DFT results

* adsorbate-free Ru (0001) facet, Ti atom (in Cl3Ti; bonded to 3 Cl, and to Ru of the surface) of the adsorbed product of the step TiCl4 → TiCl3* + Cl*, θ = 0.99 nm⁻²: r2SCAN+rVV10 (remark: the product may have lower forms) shortest bond length Ti-Cl 2.33 Å, longest bond length Ti-Cl 2.38 Å, bond length Ti-Ru (to the surface) 2.17 Å, height above the adsorbate-free surface's top heavy atom 2.1 Å
* adsorbate-free Ir (111) facet, Ti atom (bonded to 4 Cl, and to 2 Ir of the surface) of intact adsorbed TiCl4, θ = 0.98 nm⁻²: r2SCAN+rVV10 shortest bond length Ti-Cl 2.21 Å, longest bond length Ti-Cl 2.43 Å, shortest bond length Ti-Ir (to the surface) 2.37 Å, longest bond length Ti-Ir (to the surface) 2.96 Å, height above the adsorbate-free surface's top heavy atom 2.3 Å
* F-terminated amorphous Al2O3 (7.2 F nm⁻²), Ti atom (bonded to 4 Cl, and to O of the surface) of intact adsorbed TiCl4, θ = 0.90 nm⁻²: r2SCAN+rVV10 (remark: one small patch, and a learned potential made the glass; the surface is metastable, as it has a lower form; partly dissociated, with a bond stretched by over 18%; a bond of the surface opens) shortest bond length Ti-Cl 2.17 Å, longest bond length Ti-Cl 2.66 Å, bond length Ti-O (to the surface) 1.73 Å, height above the adsorbate-free surface's top heavy atom 0.4 Å
* clean a-InGaZnO4 slab, Ti atom (bonded to 4 Cl, and to 2 O of the surface) of intact adsorbed TiCl4, θ = 0.86 nm⁻²: r2SCAN+rVV10 (remark: one small patch, and a learned potential made the glass) shortest bond length Ti-Cl 2.20 Å, longest bond length Ti-Cl 2.54 Å, shortest bond length Ti-O (to the surface) 1.86 Å, longest bond length Ti-O (to the surface) 2.12 Å, height above the adsorbate-free surface's top heavy atom 0.4 Å